First-principles data

According to r2SCAN+D3(BJ), Ta4CN (space group C2/m) has a formation energy of -0.86 eV/atom.
At the HSE06+D3(BJ) level, triclinic ReWS$_{4}$ (space group P$\bar{1}$) (remark: doubtful: it includes the strain energy of another functional's geometry) shows a formation energy of -0.74 eV/atom.
According to WC, InGaB4As6 (space group Cm) (remark: doubtful: it includes the strain energy of another functional's geometry) has a formation energy of 0.06 eV/atom.
According to PET-OMAD-S (machine-learned potential), orthorhombic SnRu$_{6}$Hf$_{5}$ (space group Immm) has a formation energy of -0.73 eV/atom.
At the r2SCAN level, Sr4Pd3Au5Sn2Ge6 (space group Fmm2) shows a formation energy of -0.60 eV/atom.
According to optB88-vdW, monoclinic Mo$_{3}$S$_{2}$Se$_{4}$ (space group Cm) (remark: doubtful: it includes the strain energy of another functional's geometry) has a formation energy of -0.79 eV/atom.
At the PBEsol level, tetragonal InCu$_{3}$ (space group I4/mmm) shows a formation energy of 0.02 eV/atom.
At the TM level, an atomically thin sheet of tetragonal Nb$_{3}$Se$_{2}$ (space group I4/mmm) (number of layers: 1) (remark: doubtful: it includes the strain energy of another functional's geometry) shows a formation energy of -0.66 eV/atom.
At the r2SCAN+D3(BJ)-ATM+SOC level, monoclinic ordered Mg$_{0.4}$Zn$_{0.6}$S$_{0.8}$Se$_{0.2}$ (space group Cm) (remark: doubtful: it includes the strain energy of another functional's geometry) shows a formation energy of -1.24 eV/atom.
At the r2SCAN level, Zr4Pd2Bi3Sb3 (space group Fmm2) shows a formation energy of -0.51 eV/atom.
At the r2SCAN level, tetragonal GaAgPd$_{2}$ (space group P4/mmm) shows a formation energy of -0.46 eV/atom.
At the SG4 level, ZnIn5Ga4 (space group C2/m) (remark: doubtful: it includes the strain energy of another functional's geometry) shows a formation energy of 0.04 eV/atom.
At the r2SCAN level, orthorhombic ordered Mg$_{0.25}$Cd$_{0.75}$S$_{0.75}$Se$_{0.25}$ (space group Pmmm) shows a formation energy of -0.90 eV/atom.
According to PBEsol, Mg2Cd3Te5 (space group C2) has a formation energy of -0.55 eV/atom.
At the r2SCAN level, La5Pt2 (space group C2/c) shows a formation energy of -0.81 eV/atom.
According to MACE-MPA-0 (machine-learned potential), monoclinic Bi$_{2}$Ba$_{5}$O$_{2}$ (space group C2/m) has a formation energy of -1.63 eV/atom.